Simulation summary

In<sub>2</sub>Ga<sub>3</sub>Al<sub>3</sub>P<sub>8</sub> (space group P3m1) was studied in HSE06, where its average volume per atom equals 22 Å³/atom. Within rev-vdW-DF2, Sn<sub>3</sub>VSe<sub>3</sub>Te<sub>5</sub> (space group P3m1) is found to have a DOS within ~0.4 eV of E<sub>F</sub> of 0.640 states/eV per atom, a spin polarization ratio near the Fermi energy of 16.19 % and a largest local magnetic moment (spin contribution) of 1.601 μB. Within r²SCAN, HfScIr<sub>2</sub> (space group P4<sub>2</sub>/mmc) is found to have an a of 6.464 angstrom, a c of 6.549 angstrom, a crystal density of 14.75 g/cm³, an average nearest-neighbor distance ⟨d<sub>NN</sub>⟩ of 2.804 angstrom, a min. Hf–1NN distance of 2.796 angstrom and a largest Hf–ligand distance in the first coordination shell of 2.811 angstrom. Ta3Pb3C4Ge2 (space group Pmm2) was studied in HSE06 (remark: doubtful: it includes the strain energy of another functional's geometry), where its formation energy equals 1.0 eV atom⁻¹. Within LDA, Sn<sub>3</sub>Si<sub>2</sub>GeN<sub>8</sub> (space group Cm) (external pressure of 5 GPa) is found to have a directionally averaged hole effective mass (harmonic mean) of 0.709 mₑ. Ga<sub>3</sub>Al<sub>3</sub>N<sub>4</sub>Sb<sub>2</sub> (space group P3m1) was studied in r2SCAN-L, where its optical constant n at 193 nm equals 1.446. Pt<sub>2</sub>Cd<sub>2</sub>SeTe<sub>3</sub> (space group I4/mmm) was studied in r²SCAN, where its average volume per atom equals 23 Å³/atom. Mo<sub>3</sub>VTe<sub>8</sub> (space group Pmm2) was studied in r2SCAN+rVV10, where its average volume per atom equals 26 Å³/atom.